At the HSE06 level, a carbon–aluminum defect pair (CO–AlHf) in HZO in Pc (polar orthorhombic phase, Hf and Zr in alternate (001) planes, charge 0, spin 1/2, on the O site with 2 Hf and 1 Zr at a mean 2.11 Å, about C1 symmetry, nucleus: Zr with 7 O at 2.03 to 2.78 Å and 1 C at 2.31 Å, 2.31 Å from the atom with the most spin) (remark: the isotropic part is numerically unsure by about 3 MHz; the isotropic part lacks core polarization) shows a ⁹¹Zr hyperfine interaction tensor eigenvalue closest to zero of 12.3 MHz, an intermediate-magnitude principal value of the ⁹¹Zr hyperfine tensor of 13.9 MHz and a largest-magnitude principal value of the ⁹¹Zr hyperfine tensor of 15.0 MHz.